Compound & Case & Theory & Remark & Result \\
\hline
dissociation of adsorbed Al(CH3)3 into adsorbed Al(CH3)2 and adsorbed CH3 on Rh(111) bearing 1.3 acetylacetonate ligands per nm² & 1.57 nm² cell, acac: acetylacetonate & harmonic transition-state theory on RPBE//rev-vdW-DF2 & may be too fast, as any rise to the separated fragments isn't counted & log10 of the forward rate constant in s⁻¹ (200 °C) 13.0; log10 of the forward rate constant in s⁻¹ (300 °C) 13.1; log10 of the forward rate constant in s⁻¹ (400 °C) 13.1; log10 of the reaction probability per collision from the gas (300 °C, if the layer doesn't block it) -0.6 \\
dissociation of adsorbed CH3CH2I into adsorbed C2H5 and I on Mo(110) with 2.3 preadsorbed Cp ligands per nm² & lateral cell area: 1.75 nm² & harmonic transition-state theory on rev-vdW-DF2 & this method missed its lab check on clean surfaces' barriers & log10 of the forward rate constant in s⁻¹ (200 °C) 10.3; log10 of the forward rate constant in s⁻¹ (300 °C) 10.8; log10 of the forward rate constant in s⁻¹ (400 °C) 11.1; log10 of the backward rate constant in s⁻¹ (300 °C, per site at unit coverages) -7.2 \\
elementary step SiCl4* → SiCl3* + Cl* on the Si termination of CoSi2(111) at 5.4 nm⁻² Co precoverage & lateral cell area: 1.12 nm² & harmonic transition-state theory on r2SCAN+rVV10//rev-vdW-DF2 & the same calculation in rev-vdW-DF2 missed its lab check on clean surfaces' barriers; may include the slab's own magnetism; the program warned about an electronic state; the saddle is mainly another motion than the bond's breaking; may be too fast, as any rise to the separated fragments isn't counted & log10 of the forward rate constant in s⁻¹ (200 °C) 10.2; log10 of the forward rate constant in s⁻¹ (300 °C) 10.6; log10 of the forward rate constant in s⁻¹ (400 °C) 10.9; log10 of the reaction probability per collision from the gas (300 °C) 0.0 \\
reaction Ir(EtCp)(chd)* + O* → Ir(cyclo[CH2CHCHCHCHCH])(EtCp)* + OH* on Ir(100) & chd: 1,3-cyclohexadiene & harmonic transition-state theory on optB88-vdW//rev-vdW-DF2 & the same calculation in rev-vdW-DF2 missed its lab check on barriers; an adsorbed state has a lower form, perhaps behind a barrier; a lower path, on which other bonds change too, may exist & log10 of the forward rate constant in s⁻¹ (200 °C, per site at unit coverages) 0.4; log10 of the forward rate constant in s⁻¹ (300 °C, per site at unit coverages) 2.5; log10 of the forward rate constant in s⁻¹ (400 °C, per site at unit coverages) 4.0 \\
H2* dissociation to 2 H* on Ru(0001) + 1.9 hfac/nm² & 1.59 nm² cell, hfac: hexafluoroacetylacetonate & harmonic transition-state theory on optB88-vdW//rev-vdW-DF2 & the same calculation in rev-vdW-DF2 missed its lab check on clean surfaces' barriers & log10 of the forward rate constant in s⁻¹ (200 °C) 12.8; log10 of the forward rate constant in s⁻¹ (300 °C) 12.9; log10 of the forward rate constant in s⁻¹ (400 °C) 13.0; log10 of the backward rate constant in s⁻¹ (300 °C, per site at unit coverages) 6.7; log10 of the reaction probability per collision from the gas (300 °C, if the layer doesn't block it) 0.0 \\
the reaction Al(CH3)2Cl* → Al(CH3)2* + Cl* on Al-terminated θ-CuAl2(001) precovered with 6.8 I per nm² & 1.46 nm² cell & harmonic transition-state theory on rev-vdW-DF2 & this method missed its lab check on clean surfaces' barriers; the saddle has no imaginary mode on a rigid slab; the surface itself rearranges; may be too fast, as any rise to the separated fragments isn't counted & log10 of the forward rate constant in s⁻¹ (200 °C) 3.7; log10 of the forward rate constant in s⁻¹ (300 °C) 5.1; log10 of the forward rate constant in s⁻¹ (400 °C) 6.0 \\
the reaction Ni(acac)2* → Ni(CH3C(O)CC(CH3)O)(acac)* + H* on Al/Ni-terminated NiAl(110) precovered with 1.2 acac per nm² & 1.64 nm² cell, acac: acetylacetonate & harmonic transition-state theory on r2SCAN+rVV10//rev-vdW-DF2 & the same calculation in rev-vdW-DF2 missed its lab check on clean surfaces' barriers; the barrier may be far too high, as the path may not begin at the reactant's lowest pose; may be too fast, as any rise to the separated fragments isn't counted & log10 of the forward rate constant in s⁻¹ (200 °C) -8.3; log10 of the forward rate constant in s⁻¹ (300 °C) -4.7; log10 of the forward rate constant in s⁻¹ (400 °C) -2.1 \\
reaction Ti(CH3)2Cp2* → Ti(CH3)Cp2* + CH3* on Si/Ti-terminated Ti5Si3(0001) & - & harmonic transition-state theory on RPBE//rev-vdW-DF2 & the program warned about an electronic state & log10 of the forward rate constant in s⁻¹ (200 °C) 0.2; log10 of the forward rate constant in s⁻¹ (300 °C) 2.3; log10 of the forward rate constant in s⁻¹ (400 °C) 3.7; log10 of the reaction probability per collision from the gas (300 °C) -14.6 \\
reaction Ru(acac)2(CO)2* + H* → Ru(acac)(CO)2* + Hacac* on Al-terminated RuAl(100) & Hacac: acetylacetone (enol), acac: acetylacetonate & harmonic transition-state theory on RPBE//rev-vdW-DF2 & the barrier may be too low, as DFT didn't follow the whole path; the barrier may be far too high, as the path may not begin at the reactant's lowest pose; only an estimate, as no saddle converged & log10 of the forward rate constant in s⁻¹ (200 °C, per site at unit coverages) -6.1; log10 of the forward rate constant in s⁻¹ (300 °C, per site at unit coverages) -2.5; log10 of the forward rate constant in s⁻¹ (400 °C, per site at unit coverages) 0.0 \\
SiH3N(CH3)2(ad) → SiH2N(CH3)2(ad) + H(ad) on Ni/Si-terminated NiSi(111) precovered with 6.9 × 10¹⁴ Cl atoms/cm² & lateral cell area: 1.16 nm² & harmonic transition-state theory on rev-vdW-DF2 & this method missed its lab check on clean surfaces' barriers; the surface itself rearranges; the layer rearranges into a higher form than its reference, and a lower one may exist; may be too fast, as any rise to the separated fragments isn't counted & log10 of the forward rate constant in s⁻¹ (200 °C) 1.4; log10 of the forward rate constant in s⁻¹ (300 °C) 3.1; log10 of the forward rate constant in s⁻¹ (400 °C) 4.4; log10 of the reaction probability per collision from the gas (300 °C, if the layer doesn't block it) -8.6 \\
CH3F* → CH3* + F* on the Al-terminated Ni2Al3(10-11) surface & - & harmonic transition-state theory on optB88-vdW//rev-vdW-DF2 & the same calculation in rev-vdW-DF2 missed its lab check on barriers; a structure isn't fully relaxed & log10 of the forward rate constant in s⁻¹ (200 °C) 11.3; log10 of the forward rate constant in s⁻¹ (300 °C) 11.7; log10 of the forward rate constant in s⁻¹ (400 °C) 11.9; log10 of the backward rate constant in s⁻¹ (300 °C, per site at unit coverages) -15.7; log10 of the reaction probability per collision from the gas (300 °C) -0.2 \\
surface step Si2H6* + Cl* → SiH3SiH2* + HCl* on the Si-terminated (112) surface of tetragonal MoSi2 with 4.8 pre-adsorbed Cl per nm² & lateral cell area: 1.24 nm² & harmonic transition-state theory on optB88-vdW//rev-vdW-DF2 & the same calculation in rev-vdW-DF2 missed its lab check on clean surfaces' barriers; the surface itself rearranges; the layer rearranges into a higher form than its reference, and a lower one may exist & log10 of the forward rate constant in s⁻¹ (200 °C, per site at unit coverages) -0.5; log10 of the forward rate constant in s⁻¹ (300 °C, per site at unit coverages) 1.8; log10 of the forward rate constant in s⁻¹ (400 °C, per site at unit coverages) 3.5; log10 of the backward rate constant in s⁻¹ (300 °C, per site at unit coverages) 6.5 \\
surface reaction Si(CH3)2(CHCH2)* → Si(CH3)2* + CH2CH* on η2 CuAl(001) (Al/Cu termination, b < c < a setting) & - & harmonic transition-state theory on rev-vdW-DF2 & this method missed its lab check on barriers & log10 of the forward rate constant in s⁻¹ (200 °C) -2.5; log10 of the forward rate constant in s⁻¹ (300 °C) 0.6; log10 of the forward rate constant in s⁻¹ (400 °C) 2.7; log10 of the backward rate constant in s⁻¹ (300 °C, per site at unit coverages) 6.7 \\